{"formula": "titania", "sg": "P42/mnm, no. 136", "case": "lattice parameters set to HfO2 values", "xc": "PBEsol", "nearest-neighbor distance averaged over all atoms [angstrom]": 2.049, "⟨dNN⟩ (Ti site, 6-fold coordination) [angstrom]": 2.073}
{"formula": "Pb6SSe3Te2", "sg": "Pm, no. 6", "case": "uniaxially strained by +3% along [001], zero transverse strain", "xc": "PBEsol", "nearest-neighbor distance averaged over all atoms [angstrom]": 3.068, "shortest Se–neighbor distance in the first coordination shell [angstrom]": 3.062, "maximum first-shell bond length around selenium [angstrom]": 3.159}
{"formula": "GaAlNAs", "sg": "R3m, no. 160", "case": "lattice parameters set to GaAlNSb values", "xc": "r²SCAN+rVV10", "nearest-neighbor distance averaged over all atoms [angstrom]": 2.045, "average distance from the As site to its first coordination shell [angstrom]": 2.476}
{"formula": "Pd6Ge2Si", "sg": "P-6", "case": "+0.75% shear strain between [0001] and [11-20]", "xc": "PBE", "nearest-neighbor distance averaged over all atoms [angstrom]": 2.501, "shortest Pd–neighbor distance in the first coordination shell [angstrom]": 2.445, "maximum first-shell bond length around palladium [angstrom]": 3.252}
{"formula": "AuGaSSe", "sg": "R3m, no. 160", "case": "lattice parameters set to AuInSSe values", "xc": "PBE", "nearest-neighbor distance averaged over all atoms [angstrom]": 2.748, "⟨dNN⟩ (Ga site, 6-fold coordination) [angstrom]": 2.748}
{"formula": "VO2(B)", "sg": "C2/m", "case": "+1.6% biaxial strain in the (001) plane, other dimensions held", "xc": "PBE", "nearest-neighbor distance averaged over all atoms [angstrom]": 1.827, "shortest O–neighbor distance in the first coordination shell [angstrom]": 1.701, "maximum first-shell bond length around oxygen [angstrom]": 2.128}
{"formula": "titanium diselenide", "case": "ultrathin sheet", "xc": "PBEsol", "nearest-neighbor distance averaged over all atoms [angstrom]": 2.534, "geometric thickness (center to center of the outermost atoms) [angstrom]": 3.114, "lattice constant a [angstrom]": 3.463, "⟨dNN⟩ (Ti site, 6-fold coordination) [angstrom]": 2.534}
{"formula": "CuRu", "sg": "Pm-3m, no. 221", "case": "lattice parameters set to TiRu values", "xc": "PBE", "nearest-neighbor distance averaged over all atoms [angstrom]": 2.668, "⟨dNN⟩ (Cu site, 8-fold coordination) [angstrom]": 2.668}
{"formula": "VSn2Se6", "sg": "P-3m1", "case": "+2.25% shear strain between [1-100] and [0001]", "xc": "PBE+D3(BJ)", "nearest-neighbor distance averaged over all atoms [angstrom]": 2.651, "shortest Se–neighbor distance in the first coordination shell [angstrom]": 2.556, "maximum first-shell bond length around selenium [angstrom]": 2.711}
{"formula": "Cd5HgSe3Te3", "sg": "Cm, no. 8", "case": "uniaxially strained by +1% along [100], zero transverse strain", "xc": "PBEsol", "nearest-neighbor distance averaged over all atoms [angstrom]": 2.689, "shortest Te–neighbor distance in the first coordination shell [angstrom]": 2.782, "maximum first-shell bond length around tellurium [angstrom]": 2.823}
{"formula": "ordered Ba0.5Sr0.5RuO3", "sg": "Imm2, no. 44", "case": "uniaxially strained by +3% along [010], zero transverse strain", "xc": "PBEsol", "nearest-neighbor distance averaged over all atoms [angstrom]": 2.114, "shortest O–neighbor distance in the first coordination shell [angstrom]": 1.982, "maximum first-shell bond length around oxygen [angstrom]": 2.049}
{"formula": "AuIn2Sn2Sb", "sg": "R3m, no. 160", "case": "+2.4% biaxial (0001) strain at constant perpendicular cell length", "xc": "r2SCAN", "nearest-neighbor distance averaged over all atoms [angstrom]": 2.896, "shortest Sn–neighbor distance in the first coordination shell [angstrom]": 2.811, "maximum first-shell bond length around tin [angstrom]": 3.569}
{"formula": "Ge4SSe3", "sg": "Pmc21", "case": "-3% uniaxial strain along [100], other dimensions held", "xc": "rev-vdW-DF2", "nearest-neighbor distance averaged over all atoms [angstrom]": 2.514, "shortest Se–neighbor distance in the first coordination shell [angstrom]": 2.566, "maximum first-shell bond length around selenium [angstrom]": 2.613}
{"formula": "Ag6InSn", "sg": "P4/mmm", "case": "-4.5% biaxial strain in the (001) plane, other dimensions held", "xc": "r2SCAN", "nearest-neighbor distance averaged over all atoms [angstrom]": 2.821, "shortest Ag–neighbor distance in the first coordination shell [angstrom]": 2.815, "maximum first-shell bond length around silver [angstrom]": 2.923}
{"formula": "MgZnAsCl", "case": "ultrathin sheet, biaxial strain ε∥ = +0.5%", "xc": "PBE", "nearest-neighbor distance averaged over all atoms [angstrom]": 2.514, "geometric thickness (center to center of the outermost atoms) [angstrom]": 3.576, "shortest Mg–neighbor distance in the first coordination shell [angstrom]": 2.640, "maximum first-shell bond length around magnesium [angstrom]": 3.287}
{"formula": "NiO8Cl2", "case": "sheet, +1% biaxial strain in its plane", "xc": "PBEsol", "nearest-neighbor distance averaged over all atoms [angstrom]": 1.511, "geometric thickness (center to center of the outermost atoms) [angstrom]": 6.295, "shortest Ni–neighbor distance in the first coordination shell [angstrom]": 2.033, "maximum first-shell bond length around nickel [angstrom]": 2.033}